Calculated properties

Crystal, Space group, Functional, Result
VAgNaBr6, C2, HSE06, sizes of the largest moments within atomic spheres (V) 1.81 μB; sizes of the largest moments within atomic spheres (Ag) 0.32 μB; sizes of the largest moments within atomic spheres (Br) 0.14 μB
NbRa2F8, Cm, HSE06, sizes of the largest moments within atomic spheres (Nb) 0.50 μB
Ag2F5, P-1, HSE06, sizes of the largest moments within atomic spheres (Ag) 0.58 μB
KTlMoCl6, P-31c, HSE06, sizes of the largest moments within atomic spheres (Mo) 1.39 μB